Simulation summary

1. TiN (Fm-3m), stretched along [100] with all other stress components relaxed to a constant 2 GPa hydrostatic tension, stress and strain in excess of their hydrostatic values: RPBE true stress σ at a tensile strain of 1% 4.58 GPa, true stress σ at a tensile strain of 2.5% 10.4 GPa, true stress σ at a tensile strain of 5% 17.8 GPa, true stress σ at a tensile strain of 7.5% 23.0 GPa
2. uncharged aqueous species [Ru(HO2)3(H2O)3], octahedral, doublet, ligand bound by 3 O, protonated at O ×3; ligand, in any protonation state: peroxide: ωB97M-V/SMD//B3LYP-D4 with no outer waters HOMO energy -8.326 eV, LUMO level (possibly a diffuse orbital) 0.354 eV, implicit-solvent free energy of solvation -168.5 kJ/mol, magnitude of the dipole moment 8.75 D